Computed values

monoclinic hafnium oxide, Sc_Hf–Mg_Hf center, charge 0, spin 1/2, about C1 symmetry, nucleus: O with 3 Hf at 2.05 to 2.12 Å, 3.26 Å from the atom with the most spin by r2SCAN on HSE06 geometries (remark: in a test radical the isotropic part was over 25% off the all-electron value) → ¹⁷O Fermi contact term -14.4 MHz, ¹⁷O anisotropic hfi parameter (A∥ − a)/2 -12.4 MHz